DFT results

crystal, space group, system, functional, result
Ca3CoSe4O12, I41/a, -, r²SCAN+U, phonon contribution to the Helmholtz free energy (T = 50 K) 63 meV atom⁻¹; phonon contribution to the Helmholtz free energy (T = 100 K) 60 meV atom⁻¹; phonon contribution to the Helmholtz free energy (T = 200 K) 47 meV atom⁻¹; phonon contribution to the Helmholtz free energy (T = 298 K) 26 meV atom⁻¹; phonon contribution to the Helmholtz free energy (T = 600 K) -74 meV atom⁻¹; phonon contribution to the Helmholtz free energy (T = 1000 K) -263 meV atom⁻¹
CuCaP2O7, P21/c, 600 K, r²SCAN, phonon thermal conductivity 1.7 W/(m·K); isotopically pure κ_ph 1.7 W/(m·K); lattice thermal conductivity at a crystallite size of 100 nm 1.6 W/(m·K); lattice thermal diffusivity 0.55 mm²/s; C_V 3.05 MJ/(m³ K); specific-heat-weighted anharmonic phonon linewidth in percent of frequency 4.3